Computed values

Q: What does r²SCAN give for ThTe in Pm-3m?
A: The formation energy is -1.24 eV per atom.

Task: estimate the r²SCAN result for Y4Ga2O9 in P21/c.
Answer: formation energy -3.28 eV per atom